{"compound": "gaseous PtF5⁺", "system": "triplet, cation of: platinum pentafluoride", "method": "r2SCAN-D4//ωB97X-D3(BJ)", "remark": "the singlet is spin-contaminated, so the true gap is probably about twice this", "ΔE_elec(singlet − triplet) [eV]": 0.13}
{"compound": "gaseous W(NH2)3⁻", "system": "triplet, anion of: triamidotungsten", "method": "PBE0-D3(BJ)//ωB97X-D3(BJ)", "remark": "the singlet is spin-contaminated, so the true gap is probably about twice this", "ΔE_elec(singlet − triplet) [eV]": 0.47}
{"compound": "gaseous NiCl⁺", "system": "triplet, cation of: nickel monochloride", "method": "ωB97M-V//ωB97X-D3(BJ)", "remark": "the singlet is spin-contaminated, so the true gap is probably about twice this", "ΔE_elec(singlet − triplet) [eV]": 0.55}
{"compound": "gaseous V(SH)4⁻", "system": "triplet, anion of: tetrakis(sulfanyl)vanadium", "method": "B2GP-PLYP-D3(BJ)//ωB97X-D3(BJ)", "remark": "the singlet is spin-contaminated, so the true gap is probably about twice this", "ΔE_elec(singlet − triplet) [eV]": 0.57}
{"compound": "gaseous IrS⁻", "system": "triplet, anion of: iridium monosulfide", "method": "r2SCAN-D4//ωB97X-D3(BJ)", "remark": "the singlet is spin-contaminated, so the true gap is probably about twice this", "ΔE_elec(singlet − triplet) [eV]": 0.19}
{"compound": "gaseous V(OiPr)2⁺", "system": "triplet, cation of: diisopropoxovanadium", "method": "r2SCAN-D4//ωB97X-D3(BJ)", "remark": "the singlet is spin-contaminated, so the true gap is probably about twice this", "ΔE_elec(singlet − triplet) [eV]": 0.15}
{"compound": "gaseous TiCp(OH)", "system": "name: (cyclopentadienyl)(hydroxo)titanium", "method": "PBE0-D3(BJ)//ωB97X-D3(BJ)", "remark": "the singlet is spin-contaminated, so the true gap is probably about twice this", "ΔE_elec(singlet − triplet) [eV]": 0.31}
{"compound": "gaseous Ni(OH)(acac)", "system": "name: (acetylacetonato)(hydroxo)nickel", "method": "r2SCAN-D4//ωB97X-D3(BJ)", "remark": "the singlet is spin-contaminated, so the true gap may differ much", "ΔE_elec(singlet − triplet) [eV]": 0.33}